Simulation summary

## HfRu₂N₃ in #164
PET-OMat-S (machine-learned potential) results
lowest ω_opt(Γ) (< 0 if imaginary): -137.4 1/cm

## ordered InAs₀.₅Sb₀.₅ in #115
PBE results
length of lattice vector a: 4.537 angstrom
lattice parameter c: 6.413 angstrom
D_calc: 5.362 g cm⁻³
average nearest-neighbor distance: 2.749 angstrom
shortest As–neighbor distance in the first coordination shell: 2.719 angstrom
longest As–neighbour distance in the first coordination sphere: 2.719 angstrom

## Nb₃SnS₈, two-dimensional (2D) nanosheet
PBE results
average DOS within approximately ±0.2 eV of the Fermi level: 0.480 states/eV per atom

## Ru₃Si in #225
PBEsol results
heat of formation: 0.03 eV/atom

## Pb₂NbSnO₆ in #99
PBEsol results
average DOS within approximately ±0.2 eV of the Fermi level: 0.174 states/eV per atom

## Sb2MnFeO6 in R3
PBE results
remark: not the ground state; doubtful: it includes the strain energy of another functional's geometry
heat of formation: -1.36 eV/atom

## K₂PdCl₄ in #123, +3.6% biaxial strain in (100), no Poisson relaxation
PBEsol results
energy relative to the unstrained structure: 6.393 meV atom⁻¹
average of the two in-plane principal stresses (tension taken as positive): 1.024 GPa

## Na₆Fe₂O₅ in #136
PBE+U results
highest spin magnetic moment among all atomic sites: 3.650 Bohr magnetons

## Cs2SiCl2F4 in I4/mmm, +0.5% biaxial strain in the (110) plane
PBEsol results
atomic volume: 22.5 Å³/atom

## TaNbO5 in C2/m, -3.6% uniaxial strain along [010]
HSE06@PBE results
calculated minimum direct band gap: 4.355 eV

## Sc₂Pd₃Al₃ in #115, under biaxial strain of +2.25% in the (001) plane
LDA results
average DOS within approximately ±0.2 eV of the Fermi level: 0.788 states/eV per atom

## MgCuW₂O₈ in #3
optB88-vdW results
magnetization M: 0.08 μB/atom